{"formula": "PaAu2In", "sg": "Fm-3m", "xc": "anisotropic Eliashberg theory in PBEsol", "superconducting critical temperature T_c (anisotropic Migdal–Eliashberg) [K]": 0.0}
{"formula": "PtAg₄AlO₂", "sg": "P-3m1", "xc": "anisotropic Eliashberg theory in PBEsol", "superconducting critical temperature T_c (anisotropic Migdal–Eliashberg) [K]": 0.0}
{"formula": "BaLaCu₂Sb₂", "sg": "P-3m1", "xc": "anisotropic Eliashberg theory in PBEsol", "superconducting critical temperature T_c (anisotropic Migdal–Eliashberg) [K]": 0.2}
{"formula": "RuPtIn₂Sn₂", "sg": "R-3m", "xc": "anisotropic Eliashberg theory in PBEsol", "superconducting critical temperature T_c (anisotropic Migdal–Eliashberg) [K]": 2.4}
{"formula": "rock-salt CdTe", "sg": "Fm-3m", "xc": "anisotropic Eliashberg theory in PBEsol", "superconducting critical temperature T_c (anisotropic Migdal–Eliashberg) [K]": 6.1}
{"formula": "La₂ThIn", "sg": "P4/mmm", "xc": "anisotropic Eliashberg theory in PBEsol", "superconducting critical temperature T_c (anisotropic Migdal–Eliashberg) [K]": 8.4}
{"formula": "LuAu₄", "sg": "I4/m", "xc": "anisotropic Eliashberg theory in PBEsol", "superconducting critical temperature T_c (anisotropic Migdal–Eliashberg) [K]": 0.0}
{"formula": "Zr₂PH₂", "sg": "P-3m1", "xc": "anisotropic Eliashberg theory in PBEsol", "superconducting critical temperature T_c (anisotropic Migdal–Eliashberg) [K]": 0.3}